Calculated properties

crystal; case; theory; remark; energy barrier relative to the adsorbed reactants [eV]; energy of the activated complex with the isolated reactants taken as zero [eV]; E(TS) − E(adsorbed products) [eV]; largest energy rise from any state to any later state along the reaction coordinate, including product desorption [eV]
(101)-oriented alpha-cristobalite SiO2 with a silanol number of 4.9 OH/nm2 (all single silanols); "reaction Ge-O-H* + TiCl4 → Ge-O-TiCl3* + HCl (next cycle's ligand exchange; following O-H* + GeCl4 → O-GeCl3* + HCl and then O-GeCl3* + H2O → O-GeCl2(OH)* + HCl and then O-GeCl2(OH)* + H2O → O-GeCl(OH)2* + HCl and then O-GeCl(OH)2* + H2O → O-Ge(OH)3* + HCl; the grafted Ge is bonded to one O of the surface), in-plane supercell area of 1.63 nm²"; rev-vdW-DF2//r²SCAN+rVV10; r2SCAN+rVV10 missed its lab check on barriers; 0.69; 0.03; 0.72; 0.69